DFT results

Crystal & System & Theory & Remark & C 1s BE (vs. E$_{F}$, one-point calibration to experiment) [eV] \\
\hline
bare Co(0001) slab & C atom (in CH3; bonded to 3 H, and to 3 Co of the surface) of the adsorbed product of the step SiMe3* → SiMe2* + Me* (earlier: SiMe3(NMe2) dissociates at its bond to NMe2), coverage 1.19 per nm² & RPBE ΔSCF on r²SCAN+rVV10 geometries & its lab check passed, but had no case like this; the product may have lower forms & 283.98 \\